With DFT-PBE, we obtain for Pb<sub>2</sub>SnTiO<sub>6</sub> (Fm-3m) (remark: doubtful: the cell is unstable against strain in DFT) a c<sub>11</sub> of 266.2 GPa, a c<sub>12</sub> of 108.1 GPa, a c<sub>44</sub> of -8.54 GPa, a Hill-averaged shear modulus G<sub>H</sub> of 38.06 GPa, a polycrystalline Young's modulus (Hill) of 105.7 GPa and a ν (Hill average) of 0.389.
With LAK, we obtain for HfZrWC (P-6m2) a calculated energy band gap of 0.00 eV.
With CHGNet 0.3.0 (machine-learned potential), we obtain for Pb2NbZrO6 (P4/mmm) (+2% biaxial strain in the (001) plane, other dimensions held) a ΔE vs. the undeformed cell of 12.64 meV atom⁻¹ and an average in-plane stress (σ<sub>xx</sub> + σ<sub>yy</sub>)/2 (tensile > 0) of 6.380 GPa.
Calculations on Zn<sub>5</sub>Se<sub>2</sub>Te<sub>3</sub> (I-4m2) (+1.5% uniaxial deformation along [001]) with PET-OMat-S+D3(BJ) (machine-learned potential) yield a volume of 26.0 Å³ per atom.